Simulation summary

Crystal & Symmetry & observed & Functional & Remark & ΔHf [eV atom⁻¹] \\
\hline
MgPdO3 & P63/mmc & - & r2SCAN & - & -1.1 \\
Ba5Ga6 & P-6m2 & - & HSE06 & - & -0.4 \\
Ga2InRh8Ti2Zn3 & I4/mmm, no. 139 & - & PBEsol & - & -0.7 \\
Cu2Ni7 & P-62m, no. 189 & - & SCAN+rVV10 & doubtful: it includes the strain energy of another functional's geometry & 0.1 \\
O5TaV & P-1, no. 2 & - & AM05 & doubtful: it includes the strain energy of another functional's geometry & -2.7 \\
CaYCo2Ga & Imm2 & - & LDA & doubtful: it includes the strain energy of another functional's geometry & -0.3 \\
FeGa3Rh2 & P4/mmm, no. 123 & - & r2SCAN & - & -0.4 \\
C4NbV5 & P4/m, no. 83 & - & AM05 & doubtful: it includes the strain energy of another functional's geometry & -0.3 \\
In2Ni4SbSn & Pm, no. 6 & - & HSE06 & - & -0.2 \\
KLu2NbO6 & P21/c, no. 14 & - & MACE-MPA-0 (machine-learned potential) & - & -3.1 \\
MoTe4W & Amm2, no. 38 & - & rev-vdW-DF2 & - & -0.1 \\
S6Sn2Zr & R-3, no. 148 & - & rVV10 & - & -0.8 \\
LuCu7O12 & Im-3 & - & r2SCAN & - & -1.0 \\
Ag5Pt & C2/m, no. 12 & - & SevenNet-0 (machine-learned potential) & - & 0.0 \\
CuGa3Nd & I4mm, no. 107 & - & MACE-MPA-0 (machine-learned potential) & - & -0.5 \\
MgNTi2 & C2/m, no. 12 & - & PET-OMat-S (machine-learned potential) & doubtful & -1.0 \\
Hf3TiTe8 & C2/m & - & SCAN+rVV10 & doubtful: it includes the strain energy of another functional's geometry & -0.8 \\
θ-Ni2Si & P63/mmc & Ni2Si (anti-PbCl2 type, low-temperature form, Pnma): formation enthalpy = -132 kJ/mol (298 K) & SevenNet-0 (machine-learned potential) & - & -0.5 \\
Al3InRh4 & P4/mmm, no. 123 & - & AM05 & doubtful: it includes the strain energy of another functional's geometry & -0.9 \\
Se3Sn2Te & P3m1, no. 156 & - & LDA & doubtful: it includes the strain energy of another functional's geometry & -0.1 \\
CrMg2N4Ta & P2/m, no. 10 & - & PBEsol & - & -1.1 \\
CaCu4Sb12 & Im-3, no. 204 & - & PET-OMat-S (machine-learned potential) & - & 0.0 \\
GePdY2 & P21/m, no. 11 & - & MACE-MPA-0 (machine-learned potential) & - & -0.9 \\
manganese tellurite & P21/c, no. 14 & - & MS2 & not the ground state; doubtful: it includes the strain energy of another functional's geometry & -1.4 \\